Calculations on hexagonal YSi2 (+1.6% uniaxial strain along [0001]) with TPSS yield a DOS near E_F (about ±0.2 eV) of 0.569 states/eV per atom and an average electron speed at the Fermi level of 7.156 10⁵ m/s.
Calculations on BaCaAu2Ag2 in P-3m1 with mBEEF yield a DOS near E_F (about ±0.2 eV) of 0.358 states/eV per atom.
With TPSS, we obtain for hcp Hf in P63/mmc (+1% biaxial strain in the (10-10) plane) a DOS near E_F (about ±0.2 eV) of 0.806 states/eV per atom, an average electron speed at the Fermi level of 3.909 10⁵ m/s, a Drude plasma energy ħω_p averaged over directions of 4.134 eV, a direction-averaged ρλ of 14.00 10⁻¹⁶ Ω m², a strain energy of 3.140 meV/atom and an average in-plane normal stress (+ tensile, − compressive) of 2.199 GPa.
Calculations on BaAgSn in No. 187 with MVS yield a DOS near E_F (about ±0.2 eV) of 0.459 states/eV per atom and an average electron speed at the Fermi level of 5.266 10⁵ m/s.
With optB88-vdW, we obtain for Ru3Al2Si in No. 65 a DOS near E_F (about ±0.2 eV) of 0.580 states/eV per atom.
With optB86b-vdW, we obtain for RuCo2Ag in P3m1 a DOS near E_F (about ±0.2 eV) of 0.953 states/eV per atom, an average electron speed at the Fermi level of 3.147 10⁵ m/s, a spin polarization around the Fermi energy of -5.01 % and a largest atomic spin magnetic moment of 1.677 μ_B.
With PBEsol, we obtain for Ti2PdAg in No. 225 (on the lattice of Sc2PdAg) a DOS near E_F (about ±0.2 eV) of 1.556 states/eV per atom, an average electron speed at the Fermi level of 2.099 10⁵ m/s, a spin polarization around the Fermi energy of 31.83 % and a largest atomic spin magnetic moment of 0.678 μ_B.
With PBEsol, we obtain for Nb2Ru in No. 139 a DOS near E_F (about ±0.2 eV) of 0.911 states/eV per atom, an average electron speed at the Fermi level of 4.034 10⁵ m/s, a Voigt–Reuss–Hill shear modulus of 64.27 GPa, a Young's modulus E in the Hill approximation of 176.6 GPa, an elastic tensor component C11 of 303.9 GPa and an elastic tensor component C12 of 244.5 GPa.
Calculations on C2Si3 in No. 8 with r²SCAN+rVV10 (remark: doubtful) yield a DOS near E_F (about ±0.2 eV) of 0.205 states/eV per atom.
Calculations on VZn3 in No. 63 with LDA yield a DOS near E_F (about ±0.2 eV) of 0.701 states/eV per atom, a spin polarization around the Fermi energy of -16.39 % and a largest atomic spin magnetic moment of 0.508 μ_B.
Calculations on In3SbTe2 in No. 71 (at 1 GPa) with PBEsol yield a DOS near E_F (about ±0.2 eV) of 0.284 states/eV per atom.
Calculations on Au2HgSnTe4 in No. 121 with AM05 yield a DOS near E_F (about ±0.2 eV) of 0.148 states/eV per atom.
With PBEsol, we obtain for hexagonal ZrO (+1.6% uniaxial strain along [1-100], other dimensions held) a DOS near E_F (about ±0.2 eV) of 0.061 states/eV per atom, a strain energy of 3.593 meV/atom and a uniaxial stress σ (positive in tension) of 5.497 GPa.
With HSE06, we obtain for Cu2GeSTe2 in No. 44 (+3% uniaxial strain along [001]) a DOS near E_F (about ±0.2 eV) of 0.120 states/eV per atom, a strain energy of 2.695 meV/atom and a uniaxial stress σ (positive in tension) of 1.268 GPa.
With mBEEF, we obtain for ScTiIr2 in Cmmm a DOS near E_F (about ±0.2 eV) of 0.555 states/eV per atom and an average electron speed at the Fermi level of 4.443 10⁵ m/s.
Calculations on CoAg5 in No. 123 with r2SCAN yield a DOS near E_F (about ±0.2 eV) of 0.395 states/eV per atom, a spin polarization around the Fermi energy of -31.61 % and a largest atomic spin magnetic moment of 2.114 μ_B.